Ca<sub>3</sub>Cu<sub>2</sub>O<sub>4</sub>Cl<sub>2</sub> (I4/mmm, tetragonal), +0.5% biaxial strain in the (001) plane; PBEsol; energy relative to the unstrained structure: 0.643 meV per atom; mean in-plane stress (negative in compression): 1.461 GPa
SrSnMoO<sub>6</sub> (P312, trigonal); PBEsol; D<sub>calc</sub>: 5.105 g/cm3; average nearest-neighbor distance: 2.010 angstrom; cell parameter a: 5.337 angstrom; cell parameter along the c axis: 5.252 angstrom; Sr-site bond length averaged over the 6 nearest neighbours: 2.547 angstrom
AuCdSi<sub>8</sub> (Cmmm, orthorhombic); PBEsol; D<sub>calc</sub>: 4.936 g/cm3; average nearest-neighbor distance: 2.445 angstrom; cell parameter a: 4.767 angstrom; b: 13.73 angstrom; cell parameter along the c axis: 5.489 angstrom; Si-site bond length averaged over the 4 nearest neighbours: 2.453 angstrom
GeSe, sheet, +1.6% biaxial strain in its plane; PBEsol; electron affinity χ: 3.5 eV
MgCdSSe (P3m1); PBEsol; atomic volume: 25 Å³ per atom
Cd3ZnS4 (P-43m), +1% biaxial strain in the (001) plane; PBE+D3 (remark: without LO-TO splitting); ω<sub>max</sub>(Γ): 309 cm⁻¹
RuSe<sub>2</sub> (Pnnm, orthorhombic); PBE (remark: without LO-TO splitting); ω<sub>max</sub>(Γ): 272 cm⁻¹
ScSn<sub>3</sub>Ge<sub>4</sub> (Pm-3m, cubic); PBE (remark: doubtful); density of electronic states g(E) within roughly 0.2 eV on either side of the Fermi level: 0.636 states/eV per atom
Nb<sub>2</sub>O<sub>5</sub> (Pbam, orthorhombic); LDA (remark: doubtful: it includes the strain energy of another functional's geometry); structural energy difference relative to the I4/mmm form: -60.17 meV per atom
ZrSnS<sub>4</sub> (C2/m, monoclinic); LDA; atomic volume: 21 Å³ per atom
NbTaC2 (P4/mmm); MACE-MPA-0 (machine-learned potential) (remark: without LO-TO splitting); ω<sub>max</sub>(Γ): 538 cm⁻¹
TaFe<sub>2</sub> (Fd-3m, cubic); r2SCAN (remark: doubtful); ΔE<sub>f</sub>: -0.1 eV/atom [experiment: TaFe2 (P63/mmc): formation enthalpy = -57.8 kJ/mol, or -0.2 eV/atom]